vanadium disulfide (VS$_{2}$) [R-3m], -1.6% biaxial strain in the (0001) plane
functional: HSE06+D3(BJ)
volume: 15.4 Å³ per atom

ScSb$_{2}$Se$_{2}$S$_{2}$Br [C2/m]
functional: SevenNet-l3i5 (machine-learned potential)
volume: 26.6 Å³ per atom